At the r2SCAN level, a Ga atom (bonded to 4 O at 1.82 to 1.88 Å) (the higher in coupling of 2 such) in a-InGaO (In:Ga = 1:1) (non-defective cell, melt-quench realization 3) (remark: such values missed their lab check; a learned potential made the glass) shows a gallium-71 quadrupolar coupling C_Q of 7.6 MHz and a quadrupolar asymmetry parameter η_Q of 0.53.
According to ωB97M-V//ωB97X-D3(BJ), the gas-phase dissociative electron attachment e⁻ + SiHMe2 → SiHMe⁻ + CH3 (remark: not checked against measurements) has a thermochemical threshold at 0 K of 2.04 eV.
According to PBEsol ΔSCF on r2SCAN+rVV10 geometries, an N atom (in C6H18HfN3; bonded to 2 C and Hf, and to In of the surface) of the adsorbed product of the step Hf(NMe2)4 → Hf(NMe2)3* + NMe2* on bare InP(110) (coverage 0.68 per nm²) (remark: its lab check passed, but had no case like this; the product may have lower forms) has an E_B(N 1s) (adsorbate-free surface E_vac = 0, calibrated to one experimental line) of 403.72 eV.
At the r2SCAN level, the impurity-diffusion jump of one rhenium atom into a neighboring rhodium vacancy in Rh (space group Fm-3m, #225) (jump vector (0, 0.5, 0.5) in fractional coordinates, jump length 2.69 Å) (remark: not checked against measurements; not relaxed in its magnetic state) shows a saddle-point energy relative to the initial state of 2.71 eV.
According to r2SCAN+rVV10//rev-vdW-DF2, Hf5Al3 (space group P6_3/mcm, #193) (remark: has imaginary modes) has a heat of formation of -0.3 eV/atom.
According to RPBE//r2SCAN+rVV10, the clean monoclinic ZrO2(-111) surface after O-to-S exchange at 10.5 sites per nm² (cell area 1.33 nm²) (remark: a rebuilt layer, which a real surface needn't reach) has an E_vac(modified) − E_vac(unmodified), each relative to the potential deep in the slab of 1.24 eV.
According to r2SCAN, the 14 non-hydroxyl O atoms (those within 4 Å of the defect) at interstitial H (charge +1; as a hydroxyl; nearest metals Ga at 2.5 Å, Ga at 2.6 Å, Ga at 2.6 Å, In at 2.8 Å and In at 2.9 Å) in a-InGaO (In:Ga = 2:1) (remark: not checked against measurements; a learned potential made the glass; without the cell's charged background, about 0.2 eV higher per unit of positive charge) has an average initial-state O 1s core-level binding energy shift relative to the same atoms in the defect-free structure of -0.04 eV.
At the harmonic transition-state theory on rev-vdW-DF2 level, the dissociation of adsorbed CH3Cl into adsorbed CH3 and adsorbed Cl on the Ru/Si-terminated (110) surface of CsCl-type RuSi (remark: this method missed its lab check on barriers) shows a log10 of the forward rate constant in s⁻¹ at 200 °C of 1.2, a log10 of the forward rate constant in s⁻¹ at 300 °C of 3.3, a log10 of the forward rate constant in s⁻¹ at 400 °C of 4.9, a common logarithm of the rate constant of the back reaction in s⁻¹ per site, at 300 °C and unit coverages of -1.8 and a log10 of the reaction probability per incident gas molecule at 300 °C of -8.0.
At the r2SCAN+rVV10 level, layered hexagonal Zn0.67Mg0.33O alloyed with Be (8.33% of the cation sublattice), flat layers imposed (0 GPa, Zn28Mg16Be4O48 quasirandom supercell, single configuration) (remark: not checked against measurements) shows an energy difference from the wurtzite phase, E − E_wurtzite of 73.7 meV per formula unit.
According to r2SCAN ΔSCF on r2SCAN+rVV10 geometries, a surface Zn atom (bonded to 3 O, and to Cl of the adsorbate; 1.5 Å below the adsorbate-free surface's top heavy atom; one of 2 alike) beside reacted HCl (split into Cl (on Zn) and H (on O)) on bare amorphous InGaZnO4 (coverage 0.86 per nm²) (remark: its lab check passed, but had no case like this; one small patch, and a learned potential made the glass; other products may be lower) has a Zn 2p3/2 CLS relative to the substrate component of 0.34 eV, a Zn 2p3/2 initial-state shift vs. the substrate line of 0.18 eV and a core-hole screening contribution to the Zn 2p3/2 BE shift relative to the substrate signal of 0.16 eV.
At the HISS level, missing O atom near the interface of amorphous HfO2 with amorphous InGaZnO4 (within a-InGaZnO4, 4.0 Å beyond interface 1, first shell of 3 Ga) (remark: one site in one model; one charge is only metastable; the glass itself may hold the carrier; includes a wider rearrangement of the stack; not converged with the cell's size; a lower structure may be missing; the same calculation in HSE06 missed its lab check) shows a +2/+1 trap level above the valence band edge of amorphous InGaZnO4 of 4.27 eV.
At the r2SCAN+rVV10 level, tetragonal (P42/nmc) Hf0.5Zr0.5O2 with La on 6.25% of the cation sites, compensating vacancies on 1.56% of the O sites and uncompensated vacancies on 3.12% of the O sites (stress-free, one quasi-random Hf15Zr15La2O61 cell) (remark: the tetragonal cell is distorted, and is tetragonal only on average) shows a Bader charge of La (average) of 2.14 e, a Bader charge of Hf (average) of 2.68 e, a Bader charge of Zr (average) of 2.59 e and a Bader charge of O (average) of -1.36 e.
According to scalar-relativistic r2SCAN, a free pair of neutral silver atoms (pair energy minus the sum of the isolated-atom energies, lowest state found) (remark: not checked against measurements) has an interaction energy at a separation of 1.4 Å of 43.52 eV, an interaction energy at a separation of 1.5 Å of 27.69 eV, an interaction energy at a separation of 1.6 Å of 17.17 eV, an interaction energy at a separation of 1.8 Å of 5.679 eV, an interaction energy at a separation of 2 Å of 0.851 eV and an interaction energy at a separation of 2.2 Å of -1.046 eV.
At the r2SCAN+rVV10 level, antipolar orthorhombic (Pbca) Hf0.5Zr0.5O2 doped with 6.25 cat.% Ce (on a (111) polar-phase template at +3% epitaxial strain, in its own energetically favored orientation, one Hf15Zr15Ce2O64 quasirandom configuration) shows a cell volume divided by the number of cation sites of 34.96 Å3 and an average in-plane normal stress, (σ_1 + σ_2)/2, tension positive of 10.6 GPa.
At the HSE06 level, the carbon interstitial (C_i) in the vicinity of the SiO2–4H-SiC(1-100) interface (0.9 Å into the 4H-SiC from interface 1, bonded to 3 C at charge +2, bonded to 3 C + 1 Si at charge -4, Fermi level at the VBM of 4H-SiC, against graphite) (remark: one site in one model; includes a wider rearrangement of the stack; the defect moves or rebonds away from this site; not checked against measurements) shows an E^f (q = +1) of 1.82 eV, an E^f (q = 0) of 3.41 eV and an E^f (q = -1) of 6.34 eV.
At the harmonic transition-state theory on rev-vdW-DF2 level, the decomposition of surface-bound CH2CH(CH2)O to surface-bound CH2CHCH2 and oxygen adatom on Ir(111) (remark: this method missed its lab check on barriers) shows a log10 of the forward rate constant in s⁻¹ at 200 °C of 2.0, a log10 of the forward rate constant in s⁻¹ at 300 °C of 4.0, a log10 of the forward rate constant in s⁻¹ at 400 °C of 5.4 and a common logarithm of the rate constant of the back reaction in s⁻¹ per site, at 300 °C and unit coverages of -0.7.
According to r2SCAN with HSE06 band edges, oxygen-site hydrogen (HO) in tetragonal perovskite BaTiO3 (substitution at the 1b Wyckoff site, 2-fold coordinated by titanium, mean distance 2.05 Å, chemical potentials set to those of the pure elements) (remark: the perfect host is probably unstable at 0 K; not checked against measurements) has a formation energy (E_F = E_g/2) of 2.93 eV and a favored charge state for the Fermi level at the gap center of 1 e.
At the r2SCAN+rVV10//rev-vdW-DF2 level, SiF2* on Ni/Si-terminated NiSi(111) (remark: the same calculation in rev-vdW-DF2 missed its lab check on binding energies; some starts fell apart, so it may be short-lived) shows an adsorption Gibbs free energy ΔG_ads(T, p) at T = 200 °C and p = 10 Pa, harmonic approximation of -1.25 eV, an adsorption Gibbs free energy ΔG_ads(T, p) at T = 300 °C and p = 10 Pa, harmonic approximation of -1.00 eV and an adsorption Gibbs free energy ΔG_ads(T, p) at T = 400 °C and p = 10 Pa, harmonic approximation of -0.74 eV.
At the r2SCAN level, a substrate-free layer, 0.42 nm thick, parallel to the (110) plane of RuAl (space group Pm-3m, #221) ([1-10] transport, 2 ML slab, 300 K) (remark: not checked against measurements) shows a ballistic conductance per unit width of 5.88 G₀/nm, a conductance per unit cross-section in the ballistic limit of 1.08 ×10¹⁵ S/m², a bulk-normalized ballistic conductance per area of 0.793 and a CRTA conductivity divided by the bulk value at identical τ of 0.656.
At the optB88-vdW on rev-vdW-DF2 geometries level, an ordered monolayer of the alcohol C10H5F17O (R-OH → RO* + H*, R = 1H,1H,2H,2H-perfluorodecyl, H* on a surface anion) on unmodified Cu2O (111) surface (remark: this kind of calculation missed its lab check; a non-stoichiometric surface may be more stable; at one density or more, protons moved, so the layer isn't quite the equation's product; at one density or more, includes a rearrangement of the surface; at one density or more, the reference surface relaxed to a lower form) shows a grafting density σ with minimum energy per molecule (σ = 1.61, 2.15 or 3.23) of 3.23 molecules/nm².
According to rev-vdW-DF2, Bi_5/α-Al2O3(0001) (clean surface) (adsorption only, no surface reaction) (remark: the same calculation in r2SCAN+rVV10 missed its lab check; the flat form isn't level) has an energy of the heaped or upright form less the flat-lying form of -0.04 eV.
According to one-shot HSE06 on r2SCAN+rVV10 orbitals and geometries, an M-phase (P21/c) HfO2 (-101) film with 8 layers of metal ions and vacuum on both sides (1×2 lateral cell, bare surfaces) (remark: this method missed its lab check; the k-mesh can miss a band edge) has an IP (bulk VBM, average of both sides) of 7.77 eV.
According to rev-vdW-DF2, Mo3P (space group I-42m, #121) has a top of the phonon spectrum, neglecting LO/TO splitting of 425 1/cm, a ZPE of 0.040 eV/atom and a S_vib at 298 K per mole of formula units of 111.2 J/(mol K).
According to HSE06, selenium-site carbon (CSe) in 2H-WSe2 has a ZPL position for hole capture by a center of charge -1 of 0.81 eV, a Franck–Condon shift for hole capture at charge -1 of 0.06 eV, an emission peak energy for radiative hole capture in charge state -1 of 0.75 eV and an emission bandwidth at 300 K for hole capture by a center of charge -1 of 0.13 eV.